| formula | case | theory | remark | avg. Ba Born effective charge (BEC, aa component) [e] | mean Born charge of barium in the b direction [e] | average dynamical effective charge of barium in the c direction [e] | avg. La Born effective charge (BEC, aa component) [e] | mean Born charge of lanthanum in the b direction [e] | average dynamical effective charge of lanthanum in the c direction [e] |
|---|---|---|---|---|---|---|---|---|---|
| (La, Sc) co-substituted perovskite BaTiO3 (1 La on Ba sites and 1 Sc on Ti sites per 8 formula units) | single quasirandom supercell, fully relaxed at zero pressure, R3m phase, pseudocubic lattice parameters a ≤ b ≤ c | PBEsol on r²SCAN+rVV10 geometries | not checked against measurements | 2.80 | 2.80 | 2.80 | 4.30 | 4.30 | 4.30 |